Calculated properties

| Compound | Space group | Case | Method | Volume [Å^3/atom] |
|---|---|---|---|---|
| tetragonal KAgTe | P4/nmm, no. 129 | uniaxially strained by +1.5% along [100] | GGA-PBE | 31.7 |
| trigonal GeGa3SbS7 | P3m1, no. 156 | - | rVV10 | 20.8 |